Calculated properties

MS2 gives Ti3Pd2PtGe2Si (space group Amm2) (remark: doubtful: it includes the strain energy of another functional's geometry) a mixing energy relative to Ti3Pd3Ge2Si and Ti3Pt3Ge2Si in the P-62m structure of -4.391 meV/atom.